r2SCAN gives C in an interstitial site at the Si-terminated CoSi2(111)–Ru(0001) coincidence boundary (most stable interstitial site, one solute atom per 0.86 nm², matched at 7:13 surface cells, rotated by 5.2°, Ru strained by 2% and 2%) (remark: not checked against measurements; an idealized interface, with no sites tried inside the Ru; it's nearly two separate defects in one place; it has slipped into the other material's first layer) a segregation energy from its most stable form, which pushes one Co off its site into an interstice, in bulk CoSi2 (negative if bound) of -1.97 eV.